Compound & Space group & Method & ⟨ε_2^inter⟩ (800–2500 nm) \\
\hline
BaCuGe2 & #166 & r²SCAN & 21 \\
AuMg5Pd6 & #71 & r²SCAN & 31 \\